Mg/Hf co-substituted wurtzite-type AlN with cation fractions x_Mg = 12.5% and x_Hf = 12.5% and the dopants successively filling adjacent cation planes normal to [0001], stress-free Al₃₆Mg₆Hf₆N₄₈ supercell, coherent polarization reversal via the layered hexagonal structure by DFT (LDA) (remark: the same calculation in r2SCAN+rVV10 missed its lab check; real films switch at far lower fields) => intrinsic coercive field from the path's steepest slope (forward) 22.3 MV/cm, intrinsic coercive field from the path's steepest slope (backward) 22.3 MV/cm
beryllium-doped ZrO₂ in the polar Pca2_1 phase, Be on 3.12% of cation sites with compensating V_O on 1.56% of O sites, (111) thin film, in-plane biaxial strain 0%, one Zr₃₁BeO₆₃ quasirandom supercell, homogeneous ferroelectric switching with the path passing through the tetragonal polymorph by r2SCAN+rVV10 (remark: this method missed its lab check; real films switch at far lower fields) => intrinsic coercive field from the path's steepest slope (forward) 7.1 MV/cm, intrinsic coercive field from the path's steepest slope (backward) 15.6 MV/cm
polar orthorhombic (Pca21) Hf0.5Zr0.5O2 with S on 1.56% of the anion sites, stress-free, one quasi-random Hf16Zr16O63S cell, uniform polarization reversal through the tetragonal structure by r2SCAN+rVV10 (remark: this method missed its lab check; real films switch at far lower fields) => intrinsic coercive field from the path's steepest slope (forward) 13.5 MV/cm, intrinsic coercive field from the path's steepest slope (backward) 14.2 MV/cm
ferroelectric orthorhombic (Pca2_1) ZrO₂ with 1.56% uncompensated oxygen vacancies (per O site), biaxially strained (+2%) (001) film, Zr₃₂O₆₃ cell, single-domain reversal with O anions crossing the cation planes, through the Pbcm structure by DFT-PBEsol (remark: the same calculation in r2SCAN+rVV10 missed its lab check; real films switch at far lower fields) => intrinsic coercive field from the path's steepest slope (forward) 12.9 MV/cm, intrinsic coercive field from the path's steepest slope (backward) 12.9 MV/cm
polar orthorhombic (Pca21) HfO₂ with Sc on 6.25% of the cation sites and V on 6.25% of the cation sites, 0 GPa, one Hf₂₈Sc₂V₂O₆₄ quasirandom supercell, spatially uniform +P to −P switching, tetragonal pathway by DFT (LDA) (remark: the same calculation in r2SCAN+rVV10 missed its lab check; the tetragonal structure is distorted; real films switch at far lower fields) => intrinsic coercive field from the path's steepest slope (forward) 11.8 MV/cm, intrinsic coercive field from the path's steepest slope (backward) 13.8 MV/cm
ferroelectric orthorhombic (Pca2_1) HfO₂ with 3.12% uncompensated oxygen vacancies (per O site), (001) film, biaxial strain of +2%, Hf₃₂O₆₂ cell, uniform switching where the spacer layers take over the polar role and vice versa by r2SCAN+rVV10 (remark: this method missed its lab check; the path passes a structure below both polar states; real films switch at far lower fields) => intrinsic coercive field from the path's steepest slope (forward) 30.4 MV/cm, intrinsic coercive field from the path's steepest slope (backward) 31.5 MV/cm
polar orthorhombic (Pca21) HfO₂ with Mg on 3.12% of the cation sites and Mo on 3.12% of the cation sites, stress-free, one SQS (Hf₃₀MgMoO₆₄), homogeneous switching, polar layers become spacers and spacers become polar by DFT-PBEsol (remark: the same calculation in r2SCAN+rVV10 missed its lab check; another path to the same state is lower; real films switch at far lower fields) => intrinsic coercive field from the path's steepest slope (forward) 12.9 MV/cm, intrinsic coercive field from the path's steepest slope (backward) 12.6 MV/cm
polar orthorhombic (Pca21) Hf₀.₅Zr₀.₅O₂, biaxially strained (0%) (011) film, single Hf₁₆Zr₁₆O₆₄ SQS, coherent polarization reversal by exchange of the polar and nonpolar spacer layers by DFT-r2SCAN (remark: the same calculation in r2SCAN+rVV10 missed its lab check; real films switch at far lower fields) => intrinsic coercive field from the path's steepest slope (forward) 13.8 MV/cm, intrinsic coercive field from the path's steepest slope (backward) 13.7 MV/cm